amorphous ternary oxide containing indium and gallium in a mole ratio of 1 to 5, O atom (bonded to 3 Ga; 2.63 Å from the defect) at an O vacancy holding one H (charge +1; as H on metal; the missing O was bonded to 3 Ga; nearest metals Ga at 1.7 Å, Ga at 2.1 Å, Ga at 2.2 Å, Ga at 3.4 Å and Ga at 3.6 Å) by HSE06 on r2SCAN geometries (remark: such values missed their lab check; a learned potential made the glass; the structure isn't a minimum in HSE06) → ¹⁷O C_Q 5.90 MHz
the aqueous cleavage of the Ge-N bond of GeF3-NHGe(OH)3 (a cluster model of the oxidised surface of a nitride of Ge) by F⁻, 3 further explicit waters, etchant at 1 mol/L, an alternative to the lowest path found, associative path by PBE0-D3(BJ)/SMD//B3LYP-D4 (remark: this method missed its lab check) → activation free energy at 25 °C (largest rise from the reactants or any earlier minimum) 47.1 kJ mol⁻¹
clean germanium (111) surface with a 2×2 array of adatoms, reaction H2Se(g) → SeH* + H* (dissociative adsorption; SeH goes to the Ge adatom and H to the Ge rest atom) at an adatom and the nearest rest atom (bare Ge and bare Ge), 1.66 nm² cell by HSE06-D3(BJ)//r2SCAN+rVV10 (remark: not checked against measurements) → precursor-state adsorption energy before reaction (negative = bound) -0.46 eV, ΔE_rxn from the separated reactants to the product -1.47 eV
hydroxylated m-ZrO₂(1̄11) at a bridging OH coverage of 4.5 nm⁻², surface Zr atom (bonded to 6 O; 1.4 Å below the adsorbate-free surface's top heavy atom) beside intact adsorbed acetone, coverage 0.75 per nm² by r2SCAN ΔSCF on r2SCAN+rVV10 geometries (remark: its lab check passed, but had no case like this; its calibration, in a metal, may not carry over; a bond of the surface opens; less sure for a transition metal in a compound) → Zr 3d5/2 core ionization energy (relative to the vacuum level of the surface with no adsorbate, calibrated using one experimental peak) 186.47 eV
HfSiO4 (I41/amd), Mn on Hf's site, net spin 3 μB at charge 0 and 4 μB at charge -1 by HSE06 hybrid DFT (remark: such values missed their lab check) → luminescence band width at 0 K for capture of an electron by the defect with charge 0 0.66 eV
bare AlN(10-10), surface N atom (bonded to 3 Al, and to C of the adsorbate; 0.1 Å above the adsorbate-free surface's top heavy atom) beside intact adsorbed CF2, coverage 1.08 per nm² by r2SCAN ΔSCF on r2SCAN+rVV10 geometries (remark: its lab check passed, but had no case like this; at best metastable, as a reacted form is lower) → N 1s core ionization energy (relative to the vacuum level of the surface with no adsorbate, calibrated using one experimental peak) 402.58 eV, N 1s chemical shift referenced to the substrate's own N 1s line 1.47 eV, initial-state contribution to the N 1s core-level shift relative to the substrate peak 1.23 eV, screening component of the substrate-referenced nitrogen 1s binding-energy shift 0.24 eV
gas-phase dissociative electron attachment e⁻ + BMe2Ph → BMePh⁻ + CH3 by CCSD(T)//ωB97X-D3(BJ) (remark: not checked against measurements; a ground state's spin is unsure) → thermodynamic threshold energy at 0 K 3.90 eV
amorphous ternary oxide containing gallium and zinc in a mole ratio of 5 to 1, Ga atom (neighbours O at 1.85, 1.88 and 1.89 Å; H at 1.56 Å; nearest metal Ga at 2.92 Å; 1.56 Å from the defect) at interstitial H (charge -1; as H on metal; nearest metals Ga at 1.6 Å, Ga at 2.6 Å, Ga at 2.7 Å, Ga at 2.8 Å and Zn at 2.9 Å) by HSE06 on r2SCAN geometries (remark: such values missed their lab check; a learned potential made the glass; usually not the lowest form at this charge) → ⁷¹Ga NMR quadrupolar coupling parameter C_Q -27.8 MHz, electric-field-gradient (EFG) asymmetry η 0.61
antipolar orthorhombic (Pbca) HfO2 with Eu on 6.25% of the cation sites and compensating vacancies on 1.56% of the O sites, stress-free, one quasi-random Hf30Eu2O63 cell by r2SCAN+rVV10 → average QTAIM atomic charge of Eu 2.22 e, average QTAIM atomic charge of Hf 2.73 e, average QTAIM atomic charge of O -1.37 e
the reaction CH3CH2OH* → CH3CHOH* + H* on Rh(111) precovered with 1.9 (MeCp) per nm², 1.57 nm² cell by optB88-vdW//rev-vdW-DF2 (remark: the same calculation in rev-vdW-DF2 missed its lab check on clean surfaces' barriers) → energy barrier for the surface reaction from the adsorbed initial state 0.76 eV, reverse E_a relative to isolated adsorbed products 0.76 eV
IrH(CO)₄ on Ir(111) with 5.8 preadsorbed CO per nm², 1.03 nm² cell by optB88-vdW//rev-vdW-DF2 (remark: the same calculation in rev-vdW-DF2 missed its lab check on clean surfaces; the layer rearranges into a higher form than its reference, and a lower one may exist; an adsorbed state may be short-lived; it may split as it lands) → E_ads (negative if bound) -2.32 eV
rutile SnO₂, v_Sn, net spin 2 μB at charge -2 and 1 μB at charge -3 by DD-r2SCAN (remark: one charge is never the lowest (negative U); such values missed their lab check) → vertical photoionization energy for electron emission from charge state -3 2.38 eV, vertical transition energy for radiative hole capture, initial charge state -3 1.61 eV
Hf(NMe2)4 adsorbed on hydroxylated MgO(111), with 13.1 bridging OH per nm², coverage 1.09 per nm², intact by HSE06-D3//r2SCAN+rVV10 (remark: not checked against measurements) → adsorption energy E_ads (negative = exothermic) -1.33 eV
amorphous ternary oxide containing indium and zinc in a mole ratio of 1 to 3, In atom (neighbours O at 2.13, 2.15, 2.17, 2.19, 2.20 and 2.27 Å; nearest metal Zn at 3.03 Å), defect-free, quenched sample 6 by r2SCAN meta-GGA (remark: not checked against measurements; a learned potential made the glass) → ΔE_B(In 1s, initial state) with respect to the pristine-film In average -0.29 eV
gaseous Se(vinyl)Cl, name: chloro(vinyl)selenium by binary-encounter-Bethe (BEB) theory on G0W0 levels//ωB97X-D3(BJ) (remark: not checked against measurements) → Maxwellian electron-impact ionization rate coefficient at T_e = 2 eV 5e-16 m³/s, Maxwellian electron-impact ionization rate coefficient at T_e = 3 eV 3.5e-15 m³/s, Maxwellian electron-impact ionization rate coefficient at T_e = 5 eV 2.1e-14 m³/s, Maxwellian electron-impact ionization rate coefficient at T_e = 10 eV 9.9e-14 m³/s
4H-SiC, nearest-neighbor Ga_Si–v_C pair, 4H polytype, charge 0, spin 1/2, on the hexagonal site of Si and the quasi-cubic site of C, about Cs symmetry, nucleus: Ga with 3 C at 1.98 to 2.00 Å, part of the defect, 3.11 Å from the atom with the most spin by HSE06 hybrid DFT (remark: rough, as it's sensitive to the k-mesh; the isotropic part lacks core polarization) → gallium-69 hyperfine parameter along the principal axis of weakest coupling -49.3 MHz, middle principal value of A(⁶⁹Ga) by magnitude -54.6 MHz, gallium-69 hyperfine parameter along the principal axis of strongest coupling -62.0 MHz
decomposition of SiHCl₃* to SiHCl₂* + Cl* on Ru/Si-terminated RuSi(110) in the CsCl structure type, preloaded with 12.3 O/nm², 0.97 nm² cell by rev-vdW-DF2 (remark: this method missed its lab check on clean surfaces' barriers; the layer has a lower arrangement that the search missed; the barrier may be too high, as the path starts above the reactants' lowest state; the surface itself rearranges; counts from the reactant's rearranged layer; the top may be too high, as its layer is in a higher form than the reactant's; the search may have missed a lower arrangement of the layer; may include a further rebuilding of the surface; the clean surface's value is doubtful; it binds differently on the clean surface) → TS energy shift, covered minus clean surface, gas-referenced 2.37 eV
dangling bond on a Ga atom bonded to three N, with H added, near the interface of Si₃N₄ on the polar orientations of GaN, 0.6 Å into the GaN from interface 1, the Ga face, (0001), of GaN against Si3N4 by HISS (remark: one site in one model; a lower structure may be missing; the passivant doesn't stay bonded at the defect; a form with H as a separate proton is probably lower; the defect moves or rebonds away from this site; the same calculation in HSE06 missed its lab check) → (0/-2) charge transition level above the VBM of GaN 3.73 eV
Si₂N₂O (#36), Ptᵢ, in the lowest form on its migration path by DFT (PBEsol) (remark: a rival form or path lies close; not checked against measurements) → relaxation volume in charge state 0 4.3 Å^3
Ru₂Al₃ (#139), Hf diffusing by the vacancy mechanism, starting from Hf on Ru's site and a vacancy of Ru, whose lowest pair has Hf moved to Al's site, rich limits set by the pure elements or spontaneous vacancies, ignoring other compounds by optB86b-vdW on r2SCAN geometries (remark: the same calculation in r2SCAN missed its lab check; an upper bound; diffusion in real samples may be far faster) → Q with thermal equilibrium vacancies (Ru-rich limit) 5.14 eV, Q with thermal equilibrium vacancies (Al-rich limit) 3.46 eV
gas-phase dissociative electron attachment e⁻ + AsMe2(SiMe3) → AsMe(SiMe3) + CH3⁻ by B2GP-PLYP-D3(BJ)//ωB97X-D3(BJ) (remark: not checked against measurements) → thermodynamic threshold energy at 0 K 2.66 eV
adsorbed N₂H₄ on Mo(321) with preadsorbed Cl at 7.2 atoms/nm², 1.11 nm² cell by rev-vdW-DF2 → minimum bond length from adsorbed-species nitrogen to surface molybdenum 2.27 Å, N-H bond length of the adsorbed species 1.03 Å, length of the N–N bond in the adsorbed state 1.47 Å
TaSi₂ (#180), Cd diffusing by the vacancy mechanism, on Si's site, paired with a vacancy of Si by r2SCAN meta-GGA → net Bader charge of the Cd atom in the transition state -0.19 e, m_Cd at the TS 0 μB, V_rel (saddle point) 8.6 Å^3, closest Cd-Si contact in the saddle-point configuration 2.63 Å, closest Cd-Ta contact in the saddle-point configuration 2.71 Å
amorphous ternary oxide containing gallium and zinc in a mole ratio of 1 to 2, O atom (bonded to 1 Ga and 3 Zn; 3.82 Å from the defect) at an O vacancy (charge +2; the missing O was bonded to 1 Ga and 3 Zn; nearest metals Zn at 2.3 Å, Zn at 2.4 Å, Zn at 2.7 Å, Ga at 3.0 Å and Ga at 3.5 Å) by r2SCAN meta-GGA (remark: such values missed their lab check; a learned potential made the glass) → ¹⁷O C_Q -2.08 MHz, electric-field-gradient (EFG) asymmetry η 0.10